{"compound": "R-3m Sb2Te3(0001) with a P-6m2 MoP(0001) overlayer", "method": "r2SCAN+rVV10", "minimum interfacial distance [angstrom]": 2.70, "interface dipole Δ [eV]": -0.04}
{"compound": "ThO2(111) (fluorite structure) covered by CuZn(110)", "method": "r2SCAN+rVV10 with HSE06 band edges", "barrier height ΦBn [eV]": 2.75}